## a single Mo adatom on Ag(111) under 1.5% of biaxial tension
DFT (PBEsol) results
remark: not checked against measurements
minimum activation energy for surface diffusion by hopping: 0.037 eV

## isolated Ni adatom on monolayer WS2 under 1.5% biaxial tensile strain
HSE06//r2SCAN+rVV10 results
remark: the same calculation in r2SCAN+rVV10 missed its lab check on barriers
minimum activation energy for surface diffusion by hopping: 0.817 eV

## single Ni adatom on Ta(110) with both in-plane lattice constants reduced by 3%
RPBE results
remark: not checked against measurements
minimum activation energy for surface diffusion by hopping: 0.443 eV